First-principles data

Compound & Symmetry & Functional & Result \\
\hline
tetragonal La$_{2}$PdAl$_{10}$ & I4/mmm & r²SCAN & C$_{11}$ 143 GPa; C$_{12}$ 38.0 GPa; C$_{13}$ 53.7 GPa; C$_{33}$ 157 GPa; C$_{44}$ 50.3 GPa; C$_{66}$ 40.8 GPa \\
Fe2Te & P-3m1 & r2SCAN+rVV10 & C$_{11}$ 125 GPa; C$_{12}$ 47.0 GPa; C$_{13}$ 11.2 GPa; C$_{33}$ 46.6 GPa; C$_{44}$ 12.7 GPa; C$_{14}$ 6.9 GPa \\
BaCuSi2P3 & P21/m & r²SCAN & C$_{46}$ 6.8 GPa \\
LaRu2P2 & I4/mmm & r²SCAN & C$_{11}$ 296 GPa; C$_{12}$ 114 GPa; C$_{13}$ 78.7 GPa; C$_{33}$ 124 GPa; C$_{44}$ 46.7 GPa; C$_{66}$ 141 GPa \\
orthorhombic calcium pentafluoroaluminate (CaAlF$_{5}$) & Immm & r²SCAN & C$_{11}$ 198 GPa; C$_{12}$ 77.2 GPa; C$_{13}$ 18.4 GPa; C$_{22}$ 133 GPa; C$_{23}$ 16.4 GPa; C$_{33}$ 278 GPa \\
Sc3Co2Ga4 & C2/m & r²SCAN & C$_{44}$ 56.2 GPa; C$_{55}$ 38.2 GPa; C$_{66}$ 70.8 GPa; C$_{15}$ 0.8 GPa; C$_{25}$ -1.3 GPa; C$_{35}$ -29.1 GPa \\
cubic La$_{4}$IrGa$_{12}$ & Im$\bar{3}$m & r²SCAN & C$_{11}$ 149 GPa; C$_{12}$ 42.7 GPa; C$_{44}$ 55.4 GPa \\
cubic Bi$_{3}$Pt$_{3}$O$_{11}$ & Pn$\bar{3}$ & r²SCAN & C$_{11}$ 265 GPa; C$_{12}$ 109 GPa; C$_{44}$ 56.4 GPa \\
tetragonal Ba$_{2}$ScO$_{3}$F & I4mm & r²SCAN & C$_{11}$ 171 GPa; C$_{12}$ 63.8 GPa; C$_{13}$ 60.1 GPa; C$_{33}$ 145 GPa; C$_{44}$ 35.0 GPa; C$_{66}$ 67.1 GPa \\
monoclinic Sm$_{2}$OS$_{2}$ & P2$_{1}$/c & r²SCAN & C$_{11}$ 144 GPa; C$_{12}$ 69.7 GPa; C$_{13}$ 52.7 GPa; C$_{22}$ 151 GPa; C$_{23}$ 76.1 GPa; C$_{33}$ 154 GPa \\
monoclinic BaSr$_{6}$Zn$_{2}$ & C2/m & r²SCAN & C$_{44}$ 8.9 GPa; C$_{55}$ 7.3 GPa; C$_{66}$ 9.9 GPa; C$_{15}$ 0.2 GPa; C$_{25}$ -1.5 GPa; C$_{35}$ -0.8 GPa \\
orthorhombic CaLaSi$_{2}$ & Cmcm & r²SCAN & C$_{44}$ 29.2 GPa; C$_{55}$ 68.2 GPa; C$_{66}$ 48.4 GPa \\
β-cobalt tetraborate & - & r2SCAN+U & C$_{44}$ 144 GPa; C$_{55}$ 140 GPa; C$_{66}$ 115 GPa \\
triclinic Nb$_{3}$VMn$_{8}$ & P1 & r²SCAN & C$_{44}$ 94.5 GPa; C$_{55}$ 87.3 GPa; C$_{66}$ 84.7 GPa; C$_{14}$ -4.4 GPa; C$_{15}$ -3.5 GPa; C$_{16}$ -1.6 GPa \\
orthorhombic BaSr$_{4}$U$_{3}$O$_{14}$ & Cmce & r²SCAN & C$_{11}$ 153 GPa; C$_{12}$ 75.4 GPa; C$_{13}$ 71.3 GPa; C$_{22}$ 173 GPa; C$_{23}$ 79.1 GPa; C$_{33}$ 140 GPa \\
triclinic Ta$_{4}$Nb$_{7}$ & P$\bar{1}$ & r²SCAN & C$_{45}$ -6.3 GPa; C$_{46}$ 9.4 GPa; C$_{56}$ -0.6 GPa \\